DFT results

| formula | symmetry | case | method | remark | result |
|---|---|---|---|---|---|
| Mg2C3 | Pnnm | (001) surface, 3.7 Å film | PET-MAD-S 1.6 (machine-learned potential) | - | E_surf 1.01 J m-2 |
| Sc2NO | C2/c, no. 15 | (001) slab, 6.7 Å thin film | DFT-r2SCAN | - | average nearest-neighbor distance ⟨dNN⟩ 2.181 angstrom; slab thickness between the outermost nuclei 4.527 angstrom; minimum interatomic distance 2.147 angstrom |
| BaSrBi4O8 | Cm, no. 8 | - | DFT (LDA) | doubtful: it includes the strain energy of another functional's geometry | enthalpy of mixing ΔH_mix from the C2/m end members SrBi2O4 and BaBi2O4 3.704 meV/atom |
| Y3InN2 | P63/mmc | - | DFT-PBEsol | - | D(E) averaged from about 0.4 eV below to about 0.4 eV above EF 0.422 states/eV per atom |